rhombohedral Ga4Al3N7 [R3m, no. 160] by DFT-PBEsol => hole conductivity effective mass (directional harmonic mean) 0.700 m0
rhombohedral ordered Ga0.8Al0.2As [R3m, no. 160], with the lattice vectors of Ga4AlP5 by optB88-vdW => hole conductivity effective mass (directional harmonic mean) 0.143 m0
B20 FeSi by DFT (r2SCAN) (remark: doubtful) => hole conductivity effective mass (directional harmonic mean) 5.710 m0
trigonal GeSi5C6 [P3m1, no. 156], -3% strain applied along the [11-20] axis by DFT-PBEsol => hole conductivity effective mass (directional harmonic mean) 0.572 m0, strain energy 14.35 meV/atom, uniaxial stress (+ tensile, − compressive) -14.56 GPa